Calculated properties

A Ga atom (bonded to 4 O; 2.55 Å from the defect) at an O vacancy holding two H (charge 0; as one H on metal and a hydroxyl; the missing O was bonded to 3 In; nearest metals In at 2.0 Å, In at 2.1 Å, In at 2.3 Å, Zn at 3.0 Å and Zn at 3.2 Å) in amorphous form of InGaZnO<sub>4</sub> was studied in DFT (r2SCAN) (remark: not checked against measurements; a learned potential made the glass; it may ionize in a larger cell; includes a lasting rearrangement of the glass; with the core hole its sign may differ), where its Ga 1s binding energy shift without final-state effects, relative to the Ga average in the defect-free film equals 0.04 eV and its change in the atom's initial-state Ga 1s binding energy on introducing the defect equals 0.17 eV.